Computed values

At the GGA-PBEsol level, rhombohedral Ge2C3 in R-3m shows a density of states within about 0.2 eV of the Fermi level of 0.192 states/eV per atom.
At the SCAN level, NaCl-type scandium monosulphide shows a density of states within about 0.2 eV of the Fermi level of 0.513 states/eV per atom and a mean Fermi velocity of 7.530 10⁵ m/s.